Calculated properties

formula	system	functional	remark	smallest interatomic distance between non-bonded adsorbate O and surface H atoms [Å]	maximum change in O–O bond length upon adsorption [Å]
adsorbed O2 on β-Si3N4(10-10) with surface densities of 4.5 nm⁻² NH2 and 4.5 nm⁻² NH	coverage 0.76 per nm², intact	r²SCAN+rVV10	at best metastable, as a reacted form is lower in r2SCAN+rVV10	2.48	0.000